orthorhombic Al₃Ni₅ (space group Cmmm), O at a vacancy of Ni near Ni on Al's site, replacing one 2b Al atom, with the a axis shorter than b
functional: RPBE + defect scattering theory
remark: not checked against measurements; probably only metastable against splitting into two defects; another form has nearly the same energy; it's magnetic in only some functionals
isotropic average of the dilute-limit defect resistivity per at.%: 40.8 μΩ cm per at.%

cubic NiSi₂ (space group Fm-3m), Ti–vacancy defect pair (Tiᵢ–V_Ni), in a hole beside the vacant site
functional: PBEsol + defect scattering theory
remark: not checked against measurements; the real crystal may never be dilute in its defects
residual resistivity increase per at.% of defects, dilute limit: 20.6 μΩ cm per at.%